Calculated properties

Calculations on the recoil ejection of MoF from the surface of F/Mo(100) at a coverage of 5.1 atoms/nm² (MoF kicked as a unit along the outward surface normal, shared ligands included, bound by 9 Mo-Mo and 1 F-Mo bonds, Mo 1.48 Å below the topmost atom, 0.79 nm² supercell, T = 0 K, one 7.331 eV recoil trajectory) with r2SCAN molecular dynamics yield a kinetic energy of the MoF centre-of-mass motion normal to the surface after 186.34 fs of 0.59 eV and a kinetic energy of the MoF centre-of-mass motion normal to the surface after 238.65 fs of 0.40 eV.